Simulation summary

At the HSE06 level, Zr substituting for Al (site 2 of 3) in FeAl6 (space group Cmcm) (1 in 24) shows a density of states within about 0.4 eV of the Fermi level of 0.274 states/eV per atom. According to PBEsol, substitutional nickel on the palladium site in ZrPdIn5 (space group No. 123) (1 in every 4 substituted) has a density of states within about 0.4 eV of the Fermi level of 0.484 states/eV per atom. According to HSE06, La5Ru2Sn (space group No. 69) has a density of states within about 0.4 eV of the Fermi level of 0.744 states/eV per atom. According to HSE06, a neutral interstitial boron atom in Ba2Pd6GeAs (space group No. 166) (30 atoms per supercell) has a density of states within about 0.4 eV of the Fermi level of 0.292 states/eV per atom.